r2SCAN + one-dimensional multiphonon theory with HSE06 coupling gives a phosphorus-on-indium antisite defect (P<sub>In</sub>) in zinc-blende indium phosphide (N↑ − N↓ equivalent to 0 μB at q = +2 and 1 μB at q = +1) (remark: from an extrapolated curve; such values missed their lab check badly, and real capture can be far faster) a hole capture cross-section σ<sub>p</sub> at 300 K via direct multiphonon emission, defect charge q = +1 before capture of 1.1e-16 cm².
HSE06 gives diffusion of the pair of substitutional As and a vacancy on Si sites along the Σ19 (331)[1-10] symmetric tilt grain boundary in diamond-cubic Si (charge 0) (remark: not checked against measurements) a barrier height for diffusive migration along [1-10] of 1.96 eV, a barrier height for diffusive migration along [11-6] of 2.46 eV, a minimum migration barrier over directions, relative to the bulk value of 0.79 eV and a migration barrier in the easiest direction minus the bulk's, plus the segregation energy of -0.29 eV.
r²SCAN predicts that an O vacancy with added 2 F near the interface of SiO2 on Si0.75Ge0.25(001) strained to Si (0.3 Å into the Si0.75Ge0.25 from interface 1) (remark: one site in one model; shallow levels aren't counted; includes a wider rearrangement of the stack) has an equilibrium defect charge state across the full band gap of Si<sub>0.75</sub>Ge<sub>0.25</sub> of 0.00 e.
PBEsol ΔSCF on r2SCAN geometries gives the potassium-aluminum pair (K<sub>i</sub>–Al<sub>Si</sub>) in alpha-quartz silica in P3<sub>2</sub>21 (charge 0, atom: Al with 4 O at 1.70 to 1.77 Å, part of the defect) (remark: such values missed their lab check, which had only other elements) an Al 2p core-level shift with respect to Al_Si in the -1 charge state of 1.23 eV.
GGA-PBEsol predicts that Bi5/Ag(111) (most favorable adsorption geometry found, cluster unreacted with the surface) (remark: the same calculation in r2SCAN+rVV10 missed its lab check) has an E<sub>b</sub> = [n E<sub>adatom</sub>/slab − E<sub>cluster</sub>/slab − (n − 1) E<sub>slab</sub>]/n of 0.44 eV, a reaction energy for cluster(N) → cluster(N−1) + isolated adatom, all adsorbed of 0.37 eV, an E<sub>b</sub> = (E<sub>slab</sub> + n E<sub>atom</sub> − E<sub>cluster</sub>/slab)/n of 3.24 eV and a reaction energy for dissociation into adsorbed fragments of 3 and 2 atoms of 0.41 eV.
PBEsol on HSE06 geometries predicts that the yttrium-carbon pair (Y<sub>Hf</sub>–C<sub>O</sub>) in monoclinic hafnium oxide (charge +2, spin 1/2, on the O site with 3 Hf at a mean 2.08 Å, about C1 symmetry, nucleus: C with 2 O at 1.37 to 1.41 Å, 2 Hf at 2.30 to 2.52 Å and 1 Y at 2.66 Å, part of the defect and with the most spin) has a ¹³C isotropic hyperfine parameter a<sub>iso</sub> of 62.2 MHz, a dipolar ¹³C hyperfine coupling constant T (A∥ = a<sub>iso</sub> + 2T) of 52.0 MHz and an atomic spin population (Voronoi partitioning) of 0.488 electrons.
GGA-PBEsol gives diffusion of O along the Σ9 (114)[1-10] symmetric tilt grain boundary of fcc Cu (remark: the same calculation in r2SCAN missed its lab check) an interstitial O migration energy along [1-10] of 0.46 eV and an interstitial O migration energy along [22-1] of 1.08 eV.
r²SCAN gives the hydrogen-titanium pair (H<sub>i</sub>–Ti<sub>Si</sub>) in beta-silicon nitride (total magnetization (μB): 1 for q = 0, 0 for q = -1, metastable minimum for q = -1) (remark: this method missed its lab check) an E(0/−) - E<sub>VBM</sub> of 4.21 eV and an E<sub>CBM</sub> - E(0/−) of 0.78 eV.